DFT results

Crystal, Method, Remark, Distance to the nearest Au atom (at its lowest site) [Å], Height above the clean surface's outermost atom (at its lowest site) [Å], Bader charge (at its lowest site) [e], Magnitude of its Hirshfeld spin moment (at its lowest site) [μB], Energy in the hcp hollow less that in the fcc hollow [eV]
isolated Cu adatom on a pseudomorphic Au monolayer on Ru(0001), r2SCAN+rVV10, the added element's arrangement is assumed, 2.53, 1.97, 0.29, 0.00, 0.029